First-principles data

binary-encounter-Bethe (BEB) theory on Hartree-Fock orbitals with an ωB97M-V threshold run on gaseous CH2tBu, name: neopentyl radical (remark: not checked against measurements) finished: Maxwellian electron-impact ionization rate coefficient at Te = 2 eV = 3e-16 m³/s, Maxwellian electron-impact ionization rate coefficient at Te = 3 eV = 2.3e-15 m³/s, Maxwellian electron-impact ionization rate coefficient at Te = 5 eV = 1.5e-14 m³/s, Maxwellian electron-impact ionization rate coefficient at Te = 10 eV = 8.5e-14 m³/s
binary-encounter-Bethe (BEB) theory on Hartree-Fock orbitals with an ωB97M-V threshold run on gaseous ZnMe(OSiH3), name: methyl(siloxo)zinc (remark: not checked against measurements) finished: Maxwellian electron-impact ionization rate coefficient at Te = 2 eV = 1.9e-16 m³/s, Maxwellian electron-impact ionization rate coefficient at Te = 3 eV = 1.8e-15 m³/s, Maxwellian electron-impact ionization rate coefficient at Te = 5 eV = 1.3e-14 m³/s, Maxwellian electron-impact ionization rate coefficient at Te = 10 eV = 7.1e-14 m³/s
binary-encounter-Bethe (BEB) theory on Hartree-Fock orbitals with an ωB97M-V threshold run on gaseous RuCp(CO), name: carbonyl(cyclopentadienyl)ruthenium (remark: not checked against measurements; Hartree-Fock's electronic state may differ from DFT's) finished: Maxwellian electron-impact ionization rate coefficient at Te = 2 eV = 1e-15 m³/s, Maxwellian electron-impact ionization rate coefficient at Te = 3 eV = 5.8e-15 m³/s, Maxwellian electron-impact ionization rate coefficient at Te = 5 eV = 3e-14 m³/s, Maxwellian electron-impact ionization rate coefficient at Te = 10 eV = 1.4e-13 m³/s
binary-encounter-Bethe (BEB) theory on Hartree-Fock orbitals with an ωB97M-V threshold run on gaseous SiMe2Et, name: ethyldimethylsilicon (remark: not checked against measurements) finished: Maxwellian electron-impact ionization rate coefficient at Te = 2 eV = 7.7e-16 m³/s, Maxwellian electron-impact ionization rate coefficient at Te = 3 eV = 4.3e-15 m³/s, Maxwellian electron-impact ionization rate coefficient at Te = 5 eV = 2.3e-14 m³/s, Maxwellian electron-impact ionization rate coefficient at Te = 10 eV = 1.1e-13 m³/s
binary-encounter-Bethe (BEB) theory on Hartree-Fock orbitals with an ωB97M-V threshold run on gaseous Zr(OH), name: hydroxozirconium (remark: not checked against measurements; Hartree-Fock's electronic state may differ from DFT's) finished: Maxwellian electron-impact ionization rate coefficient at Te = 2 eV = 2.5e-15 m³/s, Maxwellian electron-impact ionization rate coefficient at Te = 3 eV = 9.5e-15 m³/s, Maxwellian electron-impact ionization rate coefficient at Te = 5 eV = 3.2e-14 m³/s, Maxwellian electron-impact ionization rate coefficient at Te = 10 eV = 9.5e-14 m³/s
binary-encounter-Bethe (BEB) theory on Hartree-Fock orbitals with an ωB97M-V threshold run on gaseous HCN, name: hydrogen cyanide (remark: not checked against measurements) finished: Maxwellian electron-impact ionization rate coefficient at Te = 2 eV = 2.3e-17 m³/s, Maxwellian electron-impact ionization rate coefficient at Te = 3 eV = 3.1e-16 m³/s, Maxwellian electron-impact ionization rate coefficient at Te = 5 eV = 2.9e-15 m³/s, Maxwellian electron-impact ionization rate coefficient at Te = 10 eV = 1.9e-14 m³/s
binary-encounter-Bethe (BEB) theory on Hartree-Fock orbitals with an ωB97M-V threshold run on gaseous Ga(tBu)3, name: tris(tert-butyl)gallium (remark: not checked against measurements) finished: Maxwellian electron-impact ionization rate coefficient at Te = 2 eV = 1e-15 m³/s, Maxwellian electron-impact ionization rate coefficient at Te = 3 eV = 7.2e-15 m³/s, Maxwellian electron-impact ionization rate coefficient at Te = 5 eV = 4.5e-14 m³/s, Maxwellian electron-impact ionization rate coefficient at Te = 10 eV = 2.4e-13 m³/s
binary-encounter-Bethe (BEB) theory on Hartree-Fock orbitals with an ωB97M-V threshold run on gaseous LiH, name: lithium hydride (remark: not checked against measurements) finished: Maxwellian electron-impact ionization rate coefficient at Te = 2 eV = 6.4e-16 m³/s, Maxwellian electron-impact ionization rate coefficient at Te = 3 eV = 3.3e-15 m³/s, Maxwellian electron-impact ionization rate coefficient at Te = 5 eV = 1.3e-14 m³/s, Maxwellian electron-impact ionization rate coefficient at Te = 10 eV = 4.2e-14 m³/s